Calculated properties

r2SCAN predicts that the Si-Si pair (Si on Cu's site) in Cu [Fm-3m, cubic] (108-site supercell, 4.40 Å apart, on lattice sites 4.37 Å apart, sharing 2 host neighbours) has a change in the relaxation volume on pairing of -0.2 Å³, a largest displacement of a host atom of 0.03 Å, a Bader charge of Si of 0.10 e, a shortest Si-Cu distance of 2.50 Å and a displacement of Si off the lattice site of 0.02 Å.